- MgFe2 in P63/mmc, No. 194: PBEsol density of electronic states g(E) within roughly 0.4 eV on either side of the Fermi level 0.991 states/eV per atom, spin polarization ratio near the Fermi energy -9.64 %, G_Hill 74.53 GPa, polycrystalline Young's modulus (Hill) 150.5 GPa, stiffness matrix element C11 183.9 GPa, stiffness matrix element C12 22.78 GPa
- LaRhNiAl2 in Cmme, No. 67, substitutional Ir impurity at the Rh site (Ir_Rh), 1 out of 6: HSE06 density of electronic states g(E) within roughly 0.4 eV on either side of the Fermi level 0.469 states/eV per atom
- ScFe2Pt9 in P4/mmm, No. 123: r2SCAN (remark: not the ground state) density of electronic states g(E) within roughly 0.4 eV on either side of the Fermi level 0.683 states/eV per atom, spin polarization ratio near the Fermi energy -9.26 %, largest atomic spin magnetic moment 3.643 μB
- Ta3W5C3N5 in Pm, neutral N vacancy (site 4 of 5), 32-atom cell: r2SCAN+SOC density of electronic states g(E) within roughly 0.4 eV on either side of the Fermi level 0.379 states/eV per atom
- Co3Ga2Ge2 in Immm, No. 71, substitutional Rh impurity at the Co site (Rh_Co) (8-fold site), 6.67% Rh doping: PBEsol density of electronic states g(E) within roughly 0.4 eV on either side of the Fermi level 0.565 states/eV per atom
- TiCoNiZn in F-43m, No. 216, neutral Ti-on-Co antisite defect (Ti_Co), calculated in a cell of 32 atoms: MS-PBEl (remark: doubtful) density of electronic states g(E) within roughly 0.4 eV on either side of the Fermi level 0.409 states/eV per atom, spin polarization ratio near the Fermi energy 43.31 %, total spin moment per cell 9.123 μB, largest atomic spin magnetic moment 1.247 μB
- Zr2RhNiCu2In2 in P-4m2, No. 115, neutral Ni-site vacancy (V_Ni), calculated in a cell of 32 atoms: r2SCAN density of electronic states g(E) within roughly 0.4 eV on either side of the Fermi level 0.551 states/eV per atom
- Heusler LiRhGa2, neutral Li-on-Rh antisite defect (Li_Rh), calculated in a cell of 64 atoms: PBEsol density of electronic states g(E) within roughly 0.4 eV on either side of the Fermi level 0.348 states/eV per atom
- PtAu2Zn in I-4m2, No. 119, neutral Pt-on-Au antisite defect (Pt_Au) (site 2 of 2), calculated in a cell of 32 atoms: HSEsol density of electronic states g(E) within roughly 0.4 eV on either side of the Fermi level 0.216 states/eV per atom
- V5Cr in Cmmm, No. 65, substitutional Mn impurity at the vanadium site (Mn_V) (site 2 of 3), 20% Mn doping: r2SCAN density of electronic states g(E) within roughly 0.4 eV on either side of the Fermi level 0.930 states/eV per atom
- AgZn2MnS4 in I-42m, No. 121, substitutional Se impurity at the S site (Se_S), 1 out of 16: PBEsol density of electronic states g(E) within roughly 0.4 eV on either side of the Fermi level 0.278 states/eV per atom, spin polarization ratio near the Fermi energy 99.12 %, total spin moment per cell 16 μB, largest atomic spin magnetic moment 3.598 μB
- HfAgZn in P-62m, No. 189, neutral Ag-site vacancy (V_Ag) (next to 2 Ag, 6 Hf and 3 Zn), calculated in a cell of 27 atoms: HSE06 density of electronic states g(E) within roughly 0.4 eV on either side of the Fermi level 0.553 states/eV per atom